Nb4Ta2C3 (C2/m)
functional: PET-OMAD-S (machine-learned potential)
lowest zone-center optical phonon frequency (negative if imaginary): 118.5 1/cm

KInF4 (I-4m2)
functional: revPBE
directional harmonic mean hole mass ⟨1/m_h*⟩⁻¹: 5.020 m₀

Co2PdNi4 (#166)
functional: PET-OMat-S (machine-learned potential)
E_form: 0.06 eV per atom

Co2Pt3Ni (C2/m), -1% biaxial strain in the (001) plane
functional: PET-OMat-S (machine-learned potential)
E_strain: 2.645 meV atom⁻¹
direction-averaged in-plane stress σ_ip (positive for tension): -3.180 GPa

L10 NiCu, -2.4% biaxial strain parallel to (001), zero out-of-plane strain
functional: DFT (PBEsol)
lowest zone-center optical phonon frequency (negative if imaginary): 211.4 1/cm

CoAlO3 (R-3), at 9 GPa
functional: DFT (PBEsol)
remark: doubtful
low-frequency dielectric constant: 11.9

ScGaB2N4 (P-42m), +0.8% uniaxial strain along [110]
functional: DFT (PBEsol)
mean atomic volume: 8.9 Å^3/atom

GeNiSi (F-43m)
functional: PET-OMat-S (machine-learned potential)
lowest zone-center optical phonon frequency (negative if imaginary): 216.4 1/cm

GeVCSn (P-4m2)
functional: DFT (PBEsol)
average DOS within approximately ±0.2 eV of the Fermi level: 0.618 states/eV per atom
spin polarization near the Fermi level: 24.00 %
largest single-site spin moment (m_max): 0.833 μB

Sn2SiGe3 (#156)
functional: SevenNet-l3i5 (machine-learned potential)
G_H: 18.27 GPa
aggregate Young's modulus Y (VRH): 49.25 GPa
second-order elastic constant C11: 77.02 GPa
second-order elastic constant C12: 39.83 GPa
second-order elastic constant C13: 40.60 GPa
second-order elastic constant C33: 92.08 GPa

rubidium bromide (#221)
functional: GW (G0W0 from PBE)
calculated minimum vertical band gap: 7.044 eV
observed: RbBr (rocksalt, Fm-3m): band gap 7.4 eV

ordered In0.5Ga0.5Se0.5Te0.5 (#69)
functional: DFT (PBEsol)
E_form: -0.35 eV per atom